## Hf3NbC4 in R-3m
r2SCAN meta-GGA results
permittivity at 633 nm (ε1): 7.6
permittivity at 633 nm (ε2): 12

## ordered Cs0.8Rb0.2Br in Immm
r2SCAN+rVV10 results
electron density of states mass: 0.38 m_e
effective density of conduction states at 300 K: 5.9e+18 per cm³
distance to the next conduction band: 0.65 eV
hole mass: 5.0 m_e
hole density of states mass: 14 m_e
effective density of valence states at 300 K: 1.3e+21 per cm³

## Hf4Zr5 in I4/mmm
r2SCAN meta-GGA results
field gradient Vzz (Hf): -2.22 ×10²¹ V/m²
field gradient's asymmetry (Hf): 0.72
quadrupole coupling size (Hf): 181 MHz
highest NQR line (Hf): 36.6 MHz

## Ag2SnF6 in P21/c
r2SCAN shifted to the HSE06 gap results
refractive index at long wavelengths: 1.52
electronic permittivity: 2.31
refractive index at 589 nm: 1.53
birefringence at long wavelengths: 0.004
birefringence at 589 nm: 0.004
Abbe number: 51